First-principles data

amorphous HfO<sub>2</sub> with 6.7 OH per 100 Å² of surface, reaction O-H* + HfCl4 → O-HfCl3* + HCl at a full inhibitor layer of 1,2,4-triazole (bound by triazole + OH* → C2H2N3* + H2O; 4.2 per nm²), less one molecule per cell,, 1.19 nm² surface unit cell by ωB97M-V//r²SCAN+rVV10 (remark: not checked against measurements; one patch of a glass that a learned potential made; other bonds change too) → ΔE<sub>rxn</sub> (separated reactants → separated products) -0.64 eV
clean W(110) surface, reaction WOCl4 → WOCl3* + Cl* at a full inhibitor layer of aniline (bound by aniline → C6H6N* + ½ H2; 2.7 per nm²), 1.48 nm² surface unit cell by rev-vdW-DF2//r²SCAN+rVV10 (remark: not checked against measurements) → energy change of reaction from isolated reactants to adsorbed products -1.76 eV
bare CoSi2(111), ending in a Si-Co-Si trilayer, reaction [C4H9S]* + HfCl4 → Cl* + [C4H9S]HfCl3 at a full inhibitor layer of butanethiol (bound by BuSH → C4H9S* + H*; 3.6 per nm²), 1.10 nm² cell by rev-vdW-DF2//r²SCAN+rVV10 (remark: not checked against measurements) → ΔE<sub>rxn</sub> (separated reactants → separated products) 0.77 eV
pristine cubic TaN(100), distorted, reaction Hf(NMe2)4 → Hf(NMe2)3* + NMe2* (Hf(NMe2)4 = tetrakis(dimethylamido)hafnium), 1.54 nm² surface unit cell by optB88-vdW//r²SCAN+rVV10 (remark: not checked against measurements; a structure isn't fully relaxed; its electronic state is in doubt; the ideal slab's distortion is peculiar to this cell) → energy change of reaction from isolated reactants to adsorbed products -3.87 eV
clean TiN(100), reaction C4H4N* + H2 → pyrrole + H* at a full inhibitor layer of pyrrole (bound by pyrrole → C4H4N* + ½ H2; 3.9 per nm²), 1.78 nm² surface unit cell by RPBE//r²SCAN+rVV10 (remark: r2SCAN+rVV10 missed its lab check on layers' densities and losses) → energy change of reaction from isolated reactants to adsorbed products 0.83 eV, ΔE<sub>rxn</sub> (separated reactants → separated products) 0.08 eV, energy required to desorb the gaseous product -0.75 eV
clean Cu(111) surface, reaction Ru(tmm)(CO)3 → C7H5O3Ru* + H* (by C-H scission; Ru(tmm)(CO)3 = tricarbonyl(trimethylenemethane)ruthenium), 0.88 nm² surface unit cell by r²SCAN+rVV10 (remark: not checked against measurements) → energy change of reaction from isolated reactants to adsorbed products -0.54 eV
rutile SnO<sub>2</sub>(110) bearing 4.7 on-top (terminal) OH and 4.7 bridging OH per square nanometre, reaction O-H* + HfCp(NMe2)3 → O-Hf(C5H5)(NMe2)2* + HNMe2 (HfCp(NMe2)3 = (cyclopentadienyl)tris(dimethylamido)hafnium), 1.29 nm² surface unit cell by HSE06-D3(BJ)//r²SCAN+rVV10 (remark: not checked against measurements; sensitive to the slab's thickness) → energy change of reaction from isolated reactants to adsorbed products -1.53 eV, ΔE<sub>rxn</sub> (separated reactants → separated products) -1.27 eV, ΔE<sub>r</sub> for non-interacting reactants going to non-interacting products, with the surface annealed -1.36 eV, energy required to desorb the gaseous product 0.27 eV
(0001) facet of hexagonal La<sub>2</sub>O<sub>3</sub> bearing 10.0 hydroxyl (OH) groups per square nanometer, reaction Ru(tmm)(CO)3 → Ru(tmm)(CO)2* + CO (Ru(tmm)(CO)3 = tricarbonyl(trimethylenemethane)ruthenium), 1.20 nm² surface unit cell by ωB97M-V//r²SCAN+rVV10 (remark: not checked against measurements; other bonds change too; the slab has a lower form; the surface has many forms, and lower ones may exist) → energy change of reaction from isolated reactants to adsorbed products 0.55 eV, ΔE<sub>rxn</sub> (separated reactants → separated products) 0.60 eV, energy required to desorb the gaseous product 0.05 eV
hydroxylated monoclinic ZrO2(-111), with 4.5 bridging OH per nm², carrying the product of Mo(C6H6)2 → Mo(C6H6)* + C6H6, reaction Mo(C6H6)* + H2 → MoH(C6H6·H)*, 1.33 nm² surface unit cell by HSE06-D3(BJ)//r²SCAN+rVV10 (remark: not checked against measurements; the precursor's own reaction is doubtful) → energy change of reaction from isolated reactants to adsorbed products -0.52 eV
AlN(0001) with 75% of the surface Al atoms bearing NH<sub>2</sub> and 25% bearing NH<sub>3</sub>, reaction N-H* + MoO2Br2 → N-MoO2Br* + HBr, 1.00 nm² surface unit cell by rev-vdW-DF2//r²SCAN+rVV10 (remark: not checked against measurements; the polar slab has an unscreened field) → ΔE<sub>r</sub> for non-interacting reactants going to non-interacting products, with the surface annealed -0.15 eV
native oxide of molybdenum, modeled as amorphous MoO<sub>3</sub> with 4.1 OH per nm², reaction MoCl5 → MoCl4* + Cl* at a full inhibitor layer of bis(dimethylamino)dimethylsilane (bound by SiMe2(NMe2)2 + H* → SiC4H12N* + C2H7N; 2.0 per nm²), 1.46 nm² surface unit cell by r²SCAN+rVV10 (remark: not checked against measurements; a product has no bond to the surface, and might desorb; a surface atom is drawn up, over an unknown barrier; one patch of a glass that a learned potential made) → energy change of reaction from isolated reactants to adsorbed products -1.42 eV
clean Ru(0001) surface, reaction Mn(EtCp)2 → C14H17Mn* + H* (by C-H scission; Mn(EtCp)2 = bis(ethylcyclopentadienyl)manganese), 1.01 nm² surface unit cell by r²SCAN+rVV10 (remark: not checked against measurements; other bonds change too; the gas's spin state is unsure) → ΔE, separated reactants → adsorbed products, annealed surface -5.26 eV